DFT results

| Crystal | Space group | System | Theory | Volume [A^3/atom] |
|---|---|---|---|---|
| tetragonal TiTaW2Mo4 | P4/mmm | under biaxial strain of +1.5% in the (001) plane | LDA | 15.6 |